At the HSE06 level, Fe adsorbed on free-standing single-layer 2H-MoTe$_{2}$ (remark: the same atoms are lower as another defect; such sites, shapes and spins missed their lab check) shows a net Bader charge of Fe in the 0 charge state of 0.41 e, a Fe–Te bond length to the nearest neighbor (q = -1) of 2.59 Å, an out-of-plane height of Fe above the monolayer's outer atomic plane in the -1 charge state of 1.47 Å and a net Bader charge of Fe in the -1 charge state of 0.41 e.

At the r²SCAN level, Fe replacing Ga in Ga$_{3}$AlP$_{4}$ (gallium aluminum phosphide) (space group P$\bar{4}$3m, #215) (an ordered alloy) shows a QTAIM charge of the Fe atom with the defect in the 0 charge state of 0.94 e, a QTAIM charge of the Fe atom with the defect in the -1 charge state of 0.80 e and a QTAIM charge of the Fe atom with the defect in the -2 charge state of 0.55 e.